Calculated properties

Cu2ZnGeSe2S2 [Pmn21]
functional: r²SCAN
bulk over shear modulus: 2.20
longitudinal sound speed: 4.85 km/s
transverse sound speed: 2.58 km/s
mean sound speed: 2.88 km/s
Debye temperature: 316 K
minimum lattice thermal conductivity: 0.75 W/(m K)